Calculated properties

| formula | space group | system | method | remark | highest Γ-point phonon frequency [cm⁻¹] |
|---|---|---|---|---|---|
| MgZnO2 | P3m1 | uniaxial [11-20] strain of +3%, laterally clamped | DFT-PBEsol | without LO-TO splitting | 508 |